{"formula": "Y3AlN", "sg": "Pm-3m", "xc": "r2SCAN", "net spin moment [Bohr magnetons per atom]": 0.00}